{"formula": "perovskite cell of 8 SrTiO3 units with 4 of its strontium atoms replaced by calcium", "case": "(111) thin film clamped to the SrRuO3 substrate lattice, modeled by one SQS in space group P1", "xc": "r2SCAN+rVV10", "remark": "not checked against measurements", "average biaxial stress (+ tensile, − compressive) [GPa]": 3.8, "biaxial strain ε (ε > 0 for tension) [%]": 1.09}